Simulation summary

Formula; Space group; System; Functional; Separation of the aluminum–scandium neighbours most extended by the load at 0% applied tensile strain [angstrom]; Separation of the aluminum–scandium neighbours most extended by the load at 1% applied tensile strain [angstrom]; Separation of the aluminum–scandium neighbours most extended by the load at 2.5% applied tensile strain [angstrom]; Separation of the aluminum–scandium neighbours most extended by the load at 5% applied tensile strain [angstrom]; Separation of the aluminum–scandium neighbours most extended by the load at 7.5% applied tensile strain [angstrom]; Separation of the aluminum–scandium neighbours most extended by the load at 10% applied tensile strain [angstrom]
scandium trialuminide; Pm-3m; L12 structure, in tension along [111], other stresses relaxed; r2SCAN; 2.887; 2.905; 2.932; 2.978; 3.025; 3.072